DFT results

* La2IrAgAu (space group P4/nmm): DFT-r2SCAN DOS at E_F 0.55 per eV per atom
* NbNi9Ge2 (space group P4/mmm): DFT-r2SCAN DOS at E_F 0.33 per eV per atom
* NiRuZnAl (space group Pmmm): DFT-r2SCAN DOS at E_F 0.42 per eV per atom
* Ru2ZrAl (space group P4/mmm): DFT-r2SCAN DOS at E_F 0.51 per eV per atom
* PtCuAu6 (space group P4/mmm): DFT-r2SCAN DOS at E_F 0.29 per eV per atom
* La2PdAu3Sn4 (space group P-4m2): DFT-r2SCAN DOS at E_F 0.43 per eV per atom
* LaPt3Ga2 (space group P6/mmm): DFT-r2SCAN DOS at E_F 0.31 per eV per atom
* Hf3Ag4 (space group I4/mmm): DFT-r2SCAN DOS at E_F 0.32 per eV per atom
* Sr2Cu3Ga5 (space group Ibam): DFT-r2SCAN DOS at E_F 0.37 per eV per atom
* Y2Ni3Ru (space group R-3m): DFT-r2SCAN DOS at E_F 0.74 per eV per atom
* Sc4CoIn3 (space group P4/mmm): DFT-r2SCAN DOS at E_F 0.39 per eV per atom
* La3Cu2In3 (space group C2/m): DFT-r2SCAN DOS at E_F 0.85 per eV per atom
* Ir5CuGa6 (space group P2/m): DFT-r2SCAN DOS at E_F 0.25 per eV per atom
* Ra2YbSnO6 (space group Fm-3m): DFT-r2SCAN DOS at E_F 0.30 per eV per atom
* CaPd (space group Pnma): DFT-r2SCAN DOS at E_F 0.32 per eV per atom
* ReB2-type WB2 (space group P63/mmc): DFT-r2SCAN DOS at E_F 0.11 per eV per atom
* Y2Pd4In3 (space group Cmce): DFT-r2SCAN DOS at E_F 0.51 per eV per atom
* Mg8Ag6Al (space group R-3): DFT-r2SCAN DOS at E_F 0.39 per eV per atom
* L21 ScNi2Ga: DFT-r2SCAN DOS at E_F 0.57 per eV per atom
* TlPdPu2S4 (space group Cmcm): DFT-r2SCAN DOS at E_F 0.66 per eV per atom
* Ca2Cu3Si (space group R-3m): DFT-r2SCAN DOS at E_F 0.41 per eV per atom
* LiCa2Pt4Ge3 (space group P-4m2): DFT-r2SCAN DOS at E_F 0.51 per eV per atom
* Fe4SnAs12 (space group Im-3): DFT-r2SCAN DOS at E_F 0.22 per eV per atom
* Mg3Cu2AgIn3 (space group P-62m): DFT-r2SCAN DOS at E_F 0.30 per eV per atom